Formula, Space group, Case, Method, Remark, Result
MoF6 adsorbed on bare wurtzite ZnO(10-10), -, "coverage 0.75 per nm², reacted: split into MoOF5 (with O from the surface, on Zn) and F (on Zn), 1 Mo-F bond opened", ωB97M-V//r2SCAN+rVV10, not checked against measurements; other products may be lower, "ΔE_ads, reactive, from the gas phase (exothermic < 0) -3.30 eV"
hydroxylated m-HfO2(001) slab with 7.6 bridge-bonded OH per nm² of surface, -, "surface O atom (bonded to H and 2 Hf; accepting an H bond from O; 0.2 Å below the adsorbate-free surface's top heavy atom) beside reacted HCl (split into Cl (on Hf) and H (on O)), coverage 0.95 per nm²", r2SCAN on r2SCAN+rVV10 geometries, other products may be lower, "ground-state Bader charge of O -1.38 e; final-state partial charge on O from Bader analysis, including the charge of the core hole -0.94 e"
α-Ga2O3, R-3c, "Zn on Ga's site, charge +1, 2 unpaired electrons, no free-carrier scattering, 1e20 defects/cm³", r2SCAN + T-matrix and Boltzmann transport, this method missed its lab check on dopants that give free carriers; leaves out scattering by the defect's spin or reorientation; the change in the bonds probably reaches beyond the atoms calculated; sensitive to a small gap between the defect's levels, mean inverse phonon lifetime at 1.5 THz from the defect mass difference alone 0.00097 ns⁻¹; mean inverse phonon lifetime at 2 THz from the defect mass difference alone 0.0034 ns⁻¹; mean inverse phonon lifetime at 3 THz from the defect mass difference alone 0.025 ns⁻¹; mean inverse phonon lifetime at 4 THz from the defect mass difference alone 0.17 ns⁻¹; mean inverse phonon lifetime at 6 THz from the defect mass difference alone 0.40 ns⁻¹; mean inverse phonon lifetime at 8 THz from the defect mass difference alone 0.55 ns⁻¹
"InGaZnO4 (amorphous, low density, 5.24 g/cm³)", -, "O atom (neighbours Ga at 1.85 Å (which has 4 O), Ga at 1.99 Å (5 O), In at 2.23 Å (6 O), In at 2.47 Å (5 O); 3.33 Å from the defect) at an O vacancy (charge +2; the missing O was bonded to 2 Ga and 1 Zn; nearest metals Zn at 2.3 Å, Ga at 2.5 Å, Ga at 2.7 Å, In at 3.3 Å and Ga at 3.8 Å), 1 eV broadening, energy scale calibrated to ZnO's measured peak", LAK with a full core hole on r2SCAN geometries, not checked against measurements; a learned potential made the glass; includes a lasting rearrangement of the glass, maximum cross-section σ_max of the 1st of 5 O K-edge absorption peaks 0.88 Mb; O K-edge XAS peak cross-section (peak 2 of 5) 0.84 Mb; O K-edge absorption cross section at the 3rd of 5 peaks 0.83 Mb; O K-edge XAS peak cross-section (peak 4 of 5) 0.66 Mb; O K-edge XAS peak cross-section (peak 5 of 5) 0.71 Mb